freestanding (001)-oriented Hf$_{0.5}$Zr$_{0.5}$O$_{2}$ thin film 8 cation layers thick, cut from the ferroelectric orthorhombic Pca2_1 phase, bare slab with optimized in-plane lattice, c as the polar axis, Hf planes alternating with Zr planes, areas and positive/negative faces defined as cut by PBEsol on r2SCAN+rVV10 geometries (remark: not checked against measurements; the film left that phase as it relaxed, and what it became depends on the search) → surface excess energy per unit area relative to the parent crystal, averaged over both sides 0.969 J/m2, E$_{rel}$ (reference: bulk monoclinic P21/c) 255.8 meV per cation, E$_{vac}$(P+ face) − E$_{vac}$(P− face) 0.01 eV
loss of one H atom from adsorbed (CH$_{3}$)$_{3}$CN to the surface, forming CH$_{3}$C(CH$_{2}$)(CH$_{3}$)N* and H*, on Si-terminated MoSi$_{2}$(112) in the tetragonal phase by optB88-vdW//rev-vdW-DF2 (remark: not checked against measurements; the surface itself rearranges) → energy change of the surface reaction, each species adsorbed on its own -0.41 eV
c-Si, Si self-interstitial neighboring substitutional Ge, charge -1, spin 1/2, about Cs symmetry, nucleus: Si with 4 Si at 2.34 to 2.36 Å, 5.05 Å from the atom with the most spin, mean of 2 alike by hybrid DFT (HSE06) (remark: probably depends on the cell's size; sensitive to the k-mesh; the isotropic part lacks core polarization) → ²⁹Si HFC A$_{xx}$ (principal value of smallest magnitude) -38.4 MHz, ²⁹Si principal hyperfine coupling constant (intermediate in magnitude) -38.6 MHz, ²⁹Si HF tensor principal value A$_{ii}$ (largest in magnitude) -39.7 MHz
thermal ALD of Ir on Ir(111) using Ir(C$_{2}$H$_{4}$)$_{2}$(acac) and H$_{2}$O$_{2}$, doses: 10 Pa for 2 s then 100 Pa for 10 s, with 5 s purges, acac: acetylacetonate by a mean-field microkinetic model on optB88-vdW//rev-vdW-DF2 (worse than guessing on published processes) (remark: this model missed its lab check; the model has no sink for the precursor's carbon, so any that stays limits growth; no growth of Ir, with solid C favoured; that may be false, as this functional puts deposition too far uphill; not yet steady) → net growth per cycle (GPC) of Ir at 100 °C 0.00 atoms/nm²
Ru(0001) (clean surface), (1-ethyl-1,4-cyclohexadiene)(ethylbenzene)ruthenium adsorbed on a full inhibitor layer of acetylacetone (enol) (bound by Hacac → C5H7O2* + ½ H2; 2.5 per nm²), less one molecule per cell,, surface cell area 1.57 nm² by transition-state theory on optB88-vdW//r2SCAN+rVV10 (remark: not checked against measurements; with estimated vibrations) → Arrhenius parameter E$_{a}$ of molecular desorption at 250 °C 1.24 eV, common logarithm of k$_{des}$ in s⁻¹ for the molecularly adsorbed species leaving intact at 150 °C 4.3, common logarithm of k$_{des}$ in s⁻¹ for the molecularly adsorbed species leaving intact at 250 °C 7.2, common logarithm of k$_{des}$ in s⁻¹ for the molecularly adsorbed species leaving intact at 350 °C 9.1
low-density a-InGaZnO$_{4}$ (ρ = 5.53 g/cm³), 24 In atoms, quenched structure 7, no defects by HSE06 on r2SCAN geometries (remark: such values missed their lab check, which had only other elements; a learned potential made the glass) → mean absolute ¹¹⁵In quadrupolar coupling constant C_Q over all sites 232 MHz, mean abs(C_Q) of ¹¹⁵In (15 sites, In–O CN = 5) 248 MHz, mean abs(C_Q) of ¹¹⁵In (8 sites, In–O CN = 6) 189 MHz
a-Al$_{2}$O$_{3}$ (7.2 OH/nm²), reaction [C6H6N]* + Mo(CO)6 → [C6H6N]Mo(CO)5* + CO at a full inhibitor layer of aniline (bound by aniline + OH* → C6H6N* + H2O; 4.5 per nm²), lateral cell area 1.11 nm², under 10 Pa of gas by transition-state theory on ωB97M-V//r2SCAN+rVV10 (remark: not checked against measurements; from a constrained structure, not a true saddle; one patch of a glass that a learned potential made; the slab has a lower form; with estimated vibrations) → Arrhenius activation energy of the reaction from the adsorbed state at 250 °C 6.23 eV, base-10 logarithm of the unimolecular rate constant from the adsorbed state in s⁻¹ at 250 °C -47.7, log10 of the reactive sticking probability at 250 °C -61.3
the aqueous conversion of [Fe(NH3)3(OH)(H2O)2]²⁺ (octahedral, sextet) to [Fe(NH3)3(OH)(H2O)]²⁺ (trigonal bipyramidal, sextet), balanced by liquid water by ωB97M-V/SMD//B3LYP-D4 with no outer waters (remark: not checked against measurements) → change in standard Gibbs free energy at 25 °C 16.6 kJ mol⁻¹
Mo(110) (clean surface), Si(NCO)4 adsorbed, surface cell area 1.12 nm² by rev-vdW-DF2//r2SCAN+rVV10 (remark: this method missed its lab check on desorption) → adsorption energy for molecular (undissociated) adsorption, negative if favorable -4.67 eV
oxygen vacancy with incorporated nitrogen near the interface between amorphous Al$_{2}$O$_{3}$ and the amorphous SiO$_{2}$ beneath it, 0.6 angstroms inside the Al$_{2}$O$_{3}$ (amorphous) from interface 1 by hybrid DFT (HSE06) (remark: one site in one model) → M$_{tot}$ (spin) for charge state +1 0.00 μB, shortest bond distance from the N atom, to a neighbouring O, charge state +1 1.475 Å, IAO charge of the N atom, charge state +1 -0.69 e
zincblende Ge$_{0.5}$Si$_{0.5}$, substitutional Mg impurity at the Si site, chemical potentials referenced to the elemental phases by r2SCAN with HSE06 band edges (remark: not checked against measurements) → formation energy (E$_{F}$ = E$_{g}$/2) 1.80 eV, energetically most favorable charge state, Fermi level halfway between VBM and CBM -1 e
short-circuited SrVO$_{3}$(001)/Hf$_{0.5}$Zr$_{0.5}$O$_{2}$(001)/SrVO$_{3}$(001) capacitor with a polar Pca2_1 film and VO$_{2}$-terminated electrodes, 8 cation planes thick, ordered alloy, cubic perovskite SrVO3 strained to fit the film, abrupt single-domain model, polarization counted from cubic fluorite by PBEsol with a finer k-mesh on r2SCAN+rVV10 geometries (remark: the same calculation in r2SCAN+rVV10 missed its lab check; the electrode is strained by up to 6.8%; an electrode reconstructed; sensitive to spin; includes any change in the interface's bonding) → n-type Schottky barrier for P away from the electrode relative to P toward it -0.07 eV